Tl(0001) on NaCl(110) (rock salt structure)
functional: r2SCAN+rVV10
spacing: 3.03 Å

Mo(110) on LaScO3(010) (orthorhombic perovskite structure)
functional: r2SCAN+rVV10
spacing: 1.63 Å